Computed values

crystal	space group	case	experiment	method	result
Zr<sub>2</sub>AlB	R-3m	-	-	DFT (r2SCAN)	DOS near E<sub>F</sub> (about ±0.2 eV) 0.542 states/eV per atom; Fermi velocity averaged over the Fermi surface 4.138 10⁵ m/s
La<sub>3</sub>Ru<sub>2</sub>Sn<sub>3</sub>	C2/m	-	-	DFT-PBEsol	theoretical band gap 0.0 eV
MnRhPd<sub>6</sub>	P4/mmm	-	-	SevenNet-l3i5 (machine-learned potential)	enthalpy of formation -0.1 eV/atom
Hf<sub>5</sub>RhCo<sub>4</sub>	P4/mmm	-	-	MACE-MPA-0 (machine-learned potential)	shear modulus (VRH average) 46.69 GPa; E<sub>VRH</sub> 126.7 GPa; elastic stiffness c11 203.6 GPa; elastic stiffness c12 117.1 GPa; elastic stiffness c13 122.9 GPa; elastic stiffness c33 198.6 GPa
Al<sub>2</sub>Ga<sub>2</sub>BP<sub>5</sub>	R3m	R3m order with 0% unlike pairs	-	DFT-PBEsol	enthalpy of formation -0.3 eV/atom
Nb<sub>2</sub>TiSiC<sub>4</sub>	P3m1	-	-	r2SCAN+SOC	DOS near E<sub>F</sub> (about ±0.2 eV) 0.448 states/eV per atom
FeZn6	Fm-3m	no spin	-	MS-B86bl	DOS near E<sub>F</sub> (about ±0.4 eV) 0.441 states/eV per atom
Hg<sub>3</sub>HfSe<sub>2</sub>Br<sub>6</sub>	P2<sub>1</sub>/c	-	-	DFT-PBEsol	directional harmonic mean hole mass ⟨1/m<sub>h</sub>*⟩⁻¹ 1.183 m₀
YbSbO<sub>4</sub>	I4<sub>1</sub>/amd	-	-	hybrid DFT (HSE06)	calculated density 7.079 g/cm³; average nearest-neighbor distance 1.930 Å; unit-cell edge length a 7.099 Å; length of lattice vector c 6.681 Å; mean distance between the antimony site and the 4 closest atoms 1.870 Å
Pt16BiAs	C2/m	-	-	DFT-PBEsol	bulk modulus B 247 GPa
ZrPtSe<sub>3</sub>Te	Cm	-	-	r2SCAN+D3(BJ)	volume 25 Å^3/atom
cubic monocalcium silicate perovskite	-	-	CaSiO3 (wollastonite, P-1): refractive index = 1.632 (at 589 nm, single listed value)	HSE06+BSE	589 nm refractive index with excitonic contributions included 1.946